| compound | space group | case | method | remark | result |
|---|---|---|---|---|---|
| Zr2Cu2Si2AsP | P4mm, no. 99 | Pt-for-Cu substitution, site fraction 1/8 | DFT-HSE06 | - | density of states within about 0.4 eV of the Fermi level 0.127 states/eV per atom |
| MgSc5Pt4 | P4/mmm, no. 123 | - | DFT-r2SCAN | - | volume 18.7 Å³/atom |
| BaPtIn5 | P4/mmm, no. 123 | - | DFT-r2SCAN | - | lattice constant a 4.844 Å; lattice constant c 7.849 Å |
| LaRu2Si2N(100) surface | I4/mmm, no. 139 | 8.1 Å slab | SevenNet-l3i5 (machine-learned potential) | - | surface energy 1.56 J/m2 |
| Mg2BeCdS4 | R3m, no. 160 | Mn-for-Cd substitution (site 1 of 2), site fraction 1/6 | SOGGA | doubtful: it includes the strain energy of another functional's geometry | substitution energy 0.18 eV |
| rubidium permanganate(001) surface | Pnma, no. 62 | 7.6 Å slab | DFT-r2SCAN | - | electron affinity 5.28 eV |
| Ir3Ni | P4/mmm | (110) surface, 3.8 Å film | HISS | - | computed band gap 0.00 eV |
| K2TeBr4I2 | C2/m | (001) surface, 19.3 Å film | GAM | - | electron affinity 3.78 eV |